First-principles data

Q: What does r2SCAN ΔSCF give for nitrogen in an interstitial position neighboring arsenic on a lattice site in diamond cubic elemental silicon (charge 0, atom: N with 3 Si at 1.71 to 1.80 Å, part of the defect) (remark: such values missed their lab check; one k-point can split like atoms by about 0.3 eV)?
A: The N 1s core-level binding energy shift relative to substitutional N on the Si site in charge state -1 is -0.60 eV, the initial-state component of the N 1s XPS chemical shift, referenced to nitrogen substituting for silicon in the -1 charge state is -0.82 eV and the final-state component of the N 1s CLS (vs. N_Si with q = -1) is 0.22 eV.

Q: What does ωB97M-V/C-PCM//B3LYP-D4 give for the reaction of B(NH₂)₂(NHB(OH)₂) with HF in water to yield B(NH₂)₃ and BF(OH)₂ (non-ionized species at 1 mol·L⁻¹ in pure water, solvent not modeled explicitly) (remark: ωB97M-V favors borates' fluorination far too much, to judge by measurements)?
A: The ΔrG(25 °C) is -51.4 kJ/mol.

Task: estimate the PBE0-D3(BJ)//ωB97X-D3(BJ) result for the gas-phase ligand exchange BBr3 + AlH3 → BHBr2 + AlH2Br (remark: not checked against measurements).
Answer: ΔH_rxn at 298 K -97.7 kJ/mol

Q: What does r²SCAN give for eta-MgZn₂ (r2SCAN-relaxed structure)?
A: The Fermi velocity averaged over the Fermi surface is 9.25 ×10⁵ m/s.

Q: What does PW6B95-D3(BJ)//ωB97X-D3(BJ) give for the gas-phase protolysis Mo(CH2CHCH2)Cp(CO)2 + HCl → MoCpCl(CO)2 + CH3CHCH2 (remark: the same calculation in ωB97M-V missed its lab check on activation energies)?
A: The relative enthalpy ΔH of the singlet TS in step 1 of 2 at 298 K (separated reactants as zero) is 76.2 kJ/mol.

Task: estimate the optB88-vdW//rev-vdW-DF2 result for the surface reaction SiH(CH₃)₂_ads → Si(CH₃)₂_ads + H_ads on single-crystal Ru(0001) (remark: not checked against measurements).
Answer: reaction energy with each species adsorbed separately -0.03 eV

Task: estimate the RPBE//rev-vdW-DF2 result for CHCHC* → CCHC* + H* on Rh(111) precovered with 4.0 N/nm² (1.01 nm² surface supercell) (remark: the layer rearranges into a higher form than its reference, and a lower one may exist).
Answer: forward activation barrier from the adsorbed reactant 0.96 eV, reverse activation barrier from the separately adsorbed products 0.39 eV and transition-state destabilisation relative to the clean surface, both energies referenced to the gas (positive = less stable) 0.49 eV

Q: What does HSE06 give for V_O + NH near the interface of a-SiO₂ on a-InGaZnO₄ (model no. 2) (0.4 Å deep in a-SiO₂, measured from interface 1) (remark: one site in one model)?
A: The total spin moment in charge state 0 is 0.00 Bohr magnetons.

Q: What does ωB97M-V//ωB97X-D3(BJ) give for the gas-phase dissociation ZrCl4(thf)⁺ → ZrCl3(thf) + Cl⁺ (thf: tetrahydrofuran) (remark: not checked against measurements)?
A: The dissociation energy at 0 K is 8.05 eV.

Task: estimate the r²SCAN result for oxygen in an interstitial position in Ni₂Al₃ (P3̄m1, No. 164) (most stable site, O next to 4 Al, host Ni displaced off the lattice sites).
Answer: Bader charge on O -1.80 e and Bader atomic volume of oxygen 13.7 Å3

Task: estimate the ωB97M-V/SMD//B3LYP-D4 with 12 explicit outer waters result for the aqueous equilibrium [Ce(C3H3O4)(H2O)7]²⁺ + H2O ⇌ [Ce(C3H2O4)(H2O)8]⁺ + H⁺ (ligand, in any protonation state: malonate) (remark: this method missed its lab check; the method's mean absolute error on like measurements is 1.6 log units).
Answer: pK_a at 25 °C 2.6 and ΔG°_rxn(25 °C) 15.1 kJ/mol

Q: What does r2SCAN on r2SCAN+rVV10 geometries give for intact adsorbed TiI4 on amorphous SiO₂ with a surface OH density of 4.1 nm⁻² (θ = 0.69 nm⁻²) (remark: one small patch, and a learned potential made the glass; the surface is metastable, as it has a lower form)?
A: The vacuum-level shift upon adsorption (vs. the adsorbate-free surface) is 0.56 eV.

Q: What does r2SCAN+rVV10 give for an isolated Ir adatom on Ir(111) with 0.25 ML of W substituted into the surface layer (remark: not checked against measurements; the program warned about an electronic state; the added element's arrangement is assumed)?
A: The hopping diffusion barrier E_hop along the lowest-barrier direction is 1.000 eV.

Task: estimate the PBEsol result for randomly placed Si atoms on Ni sites in NiSi (Pnma) (6.2 per 100 lattice sites, or 12% of the Ni sites) (remark: a cell changed shape, which a film might not allow).
Answer: root-mean-square displacement of atoms from their ideal lattice positions 0.19 angstrom and largest principal strain against the perfect crystal at equal volume (in any cell, uncertain by up to 2 points) 6.5 %

Task: estimate the optB86b-vdW on r2SCAN geometries result for silver on a lattice site in zirconium (P6₃/mmc, No. 194) (remark: not checked against measurements).
Answer: heat of solution of Ag from bulk silver 0.08 eV

Q: What does HSE06 on r2SCAN geometries give for the metal atom (of those within 4 Å) whose 1s level changes most at an O vacancy (charge +2) in amorphous InGaZnO4 of low density (5.53 g/cm³) (remark: such values missed their lab check, which had only other elements; a learned potential made the glass; some sites include a lasting rearrangement of the glass)?
A: The average magnitude of C_Q = e²qQ/h for ¹¹⁵In over 14 sites where the species is In is 319 MHz, the magnitude of the ¹¹⁵In NQCC C_Q, lowest of 14 In-occupied sites is 170 MHz, the maximum magnitude of the ¹¹⁵In quadrupolar coupling constant C_Q over 14 In sites is 474 MHz, the ¹¹⁵In C_Q magnitude std. dev. (1σ, 14 In sites) is 86 MHz, the unsigned ¹¹⁵In QCC (C_Q), avg. of the 7 sites with In–O CN of 4 is 332 MHz and the unsigned ¹¹⁵In QCC (C_Q), avg. of the 6 sites with In–O CN of 5 is 305 MHz.

Task: estimate the harmonic transition-state theory on RPBE//rev-vdW-DF2 result for the surface reaction SiHCl₃_ads → SiCl₃_ads + H_ads on single-crystal Mo(110) (remark: it probably has a faster way to split; the saddle is mainly another motion than the bond's breaking).
Answer: common logarithm of the rate constant of the back reaction in s⁻¹ per site, at 300 °C and unit coverages -6.3 and log10 of the reactive sticking coefficient at 300 °C -8.5

Task: estimate the r2SCAN on r2SCAN+rVV10 geometries result for a surface O atom (bonded to H and Al; accepting an H bond from N; level with the surface's top heavy atom; one of 6 alike) of AlN (101̄0) face with all top aluminum sites singly occupied by OH and all top nitrogen sites singly occupied by hydrogen (remark: the surface is metastable, as it has a lower form).
Answer: ground-state Bader charge of O -1.46 e and QTAIM charge of O in the presence of the core hole, including the hole's charge -0.90 e

Q: What does DD-RSH-CAM give for C on Al's site in zinc-blende AlAs (F-43m) (remark: this method missed its lab check on levels)?
A: The zero-phonon transition energy for hole capture by the q = 0 defect is 1.37 eV, the relaxation energy E_rel (hole capture, initial charge 0) is 0.22 eV, the mean energy of the phonons coupled to hole capture by a centre of charge 0 is 38 meV, the Huang–Rhys factor S (lower bound, hole capture, q = 0) is 5.8, the classical hole capture barrier from the configuration coordinate diagram (initial charge 0) is 1.52 eV and the emission peak energy for radiative hole capture in charge state 0 is 1.15 eV.

Task: estimate the r2SCAN ΔSCF on r2SCAN+rVV10 geometries result for a C atom (in C9H24HfN3; bonded to 3 H and N; one of 3 alike) of the adsorbed product of the step Hf(NEtMe)4 → Hf(NEtMe)3* + NEtMe* on clean (101̄0) surface of wurtzite ZnO (θ = 0.75 nm⁻²) (remark: its lab check passed, but had no case like this; the product may have lower forms).
Answer: BE(C 1s) relative to E_vac of the surface prior to adsorption (single-line experimental calibration) 290.77 eV

Task: estimate the CCSD(T)//ωB97X-D3(BJ) result for the gas-phase dissociative electron attachment e⁻ + Mg(iPr)Cl → Mg(iPr) + Cl⁻ (remark: not checked against measurements).
Answer: thermodynamic threshold (T = 0 K) 1.33 eV

Task: estimate the ωB97M-V/C-PCM//B3LYP-D4 with no outer waters result for the ligand exchange [Hg(H₂O)₆]²⁺ + CH₂N₅⁻ ⇄ [Hg(CH₃N₅)(OH)(H₂O)₂]⁺ + 3 H₂O in aqueous medium (ligand, in any protonation state: 5-aminotetrazolate) (remark: the same calculation in ωB97M-V/SMD missed its lab check).
Answer: log10 of the stability constant at 25 °C 16.9

Q: What does HSE06 give for Al on Sn's site in rutile SnO2 (P42/mnm) (in its lowest form at each charge) (remark: not checked against measurements)?
A: The relaxation volume of the defect with charge +1, electron chemical potential at the VBM is -5.1 Å3 and the relaxation volume for q = +1, EF at the CBM is 3.7 Å3.

Task: estimate the HISS result for N-vacancy defect near the interface between Si₂N₂O and Si(001) (0.4 Å into the amorphous Si2N2O from interface 1, total charge +1, reaction: among the atoms of the N vacancy + H2, a step that breaks Si-Si and H-H and forms Si-H, Si-H and Si-H) (remark: one path at one site in one model; a more direct path may be much lower; the H2 is bound to the site; not checked against measurements).
Answer: Ea (forward) 0.07 eV and barrier height for the reverse reaction 2.09 eV

Q: What does ωB97M-V//ωB97X-D3(BJ) give for gaseous RhCp(py) (name: (cyclopentadienyl)(pyridine)rhodium) (remark: not checked against measurements)?
A: The vertical ionisation energy (VIE) is 7.28 eV, the IP_ad (cation rearranges during geometry optimization) is 6.22 eV and the adiabatic EA (anion rearranges during geometry optimization) is 0.53 eV.

Q: What does PBEsol give for wurtzite AlN with Ca on 6.25% of the cation sites and compensating vacancies on 2.08% of the N sites (stress-free, one quasi-random Al45Ca3N47 cell, single domain) (remark: not checked against measurements)?
A: The piezoelectric coefficient e33 is 2.40 C/m², the piezoelectric coefficient e31 is -0.32 C/m², the piezoelectric coefficient e15 is -0.36 C/m² and the effective e31 of a clamped film is -1.13 C/m².

Task: estimate the RPBE at r2SCAN's lattice result for magnesium on the zirconium site neighboring chlorine on the oxygen site in baddeleyite (zirconium(IV) oxide) (C1-symmetric defect at the 3-fold O site, q = +3).
Answer: ⟨d(Cl–O)⟩ over 2 O neighbors of the defect Cl 1.676 angstrom

Q: What does rev-vdW-DF2 give for the band of the bend of OH bonded to Hf (one mode per cell) at the reacting site before the step O-H* + HfBr4 → O-HfBr3* + HBr on hydroxylated monoclinic HfO₂(1̄11) slab carrying 2.3 bridging and 2.3 terminal OH groups per square nanometer (1.3 nm² supercell) (remark: such values missed their lab check in r2SCAN+rVV10)?
A: The vibrational frequency in the harmonic approximation is 680 cm^-1.

Task: estimate the PBE0-D3(BJ)//ωB97X-D3(BJ) result for the gas-phase DEA channel WCl₄(NH₂) + e⁻ → WCl₄⁻ + NH₂ (remark: not checked against measurements).
Answer: thermodynamic threshold (T = 0 K) 0.96 eV

Q: What does PBEsol give for tungsten on the indium site in bixbyite diindium trioxide (Ia3̄, No. 206) (In(C2) site, q = +3)?
A: The minimum principal value of the onsite force-constant tensor Φii of the tungsten atom is 33.5 eV/Å², the intermediate principal value of the onsite force-constant tensor Φii of the tungsten atom is 38.2 eV/Å² and the on-site spring constant k_max of tungsten in the direction of greatest stiffness is 45.1 eV/Å².

Q: What does r2SCAN-D4//PBE0-D3(BJ) give for the gas-phase reaction MoO2H2 → MoO2H + H (remark: not checked against measurements)?
A: The bond dissociation enthalpy (BDE) at 298 K is 295.8 kJ/mol.

Task: estimate the r²SCAN result for interstitial H in a non-crystalline In-Ga-Zn mixed oxide (In:Ga:Zn = 4:2:3 by moles of metal) (O-In2Zn1 sites, averaged) (remark: a learned potential made the glass; not checked against measurements).
Answer: energy offset from the mean O site, q = +1 -0.36 eV